{"formula": "YMgGe", "sg": "Cmcm", "xc": "MACE-MPA-0 (machine-learned potential)", "formation energy from the elements [eV atom⁻¹]": -0.59}
{"formula": "Hf2Nb2MoC5", "sg": "R-3m", "xc": "AM05", "remark": "doubtful: it includes the strain energy of another functional's geometry", "formation energy from the elements [eV atom⁻¹]": -0.61}
{"formula": "Ir2PtNiSi4", "sg": "Pm", "xc": "DFT-PBE", "remark": "doubtful: it includes the strain energy of another functional's geometry", "formation energy from the elements [eV atom⁻¹]": -0.63}
{"formula": "LiAgCO3", "sg": "Cc", "xc": "revPBE", "formation energy from the elements [eV atom⁻¹]": -1.31}